Calculated properties

bare Ni(111), ordered monolayer of the alcohol C4H10O (R-OH → RO* + ½ H2, R = butyl), 5.5 molecules per nm², 2 per cell by rev-vdW-DF2 (remark: not checked against measurements; uncertain by about 0.2 μB) => spin moment of the ferromagnetic slab after coating minus that before 0.1 μB per molecule